[PBEsol ΔSCF on HSE06 geometries] SiO2 on Si(001) (model 3), Si atom (bonded to 3 Si at 2.35 to 2.49 Å; 2.0 Å from the defect's centre; 7.8 Å into the Si from the interface) at a Si vacancy (charge 0; 8.8 Å into the Si from the interface) in a stack (remark: atoms' shifts narrowly missed their lab check; one small model of the interface; the frozen core made Si's shifts 12% too large in test molecules): final-state (screening) part of the Si 2p shift (relative to the mean line inside the Si without the defect) = -0.42 eV